First-principles data

## a free-standing (010) film of 6 cation layers cut from polar orthorhombic (Pca21) Hf0.5Zr0.5O2, polar axis c, Hf and Zr in alternate planes, with 2 × (O added as a peroxide) on each face per 27 Å² cell
r2SCAN on r2SCAN+rVV10 geometries results
remark: not checked against measurements
magnitude of the vacuum-level offset between the two faces: 1.18 eV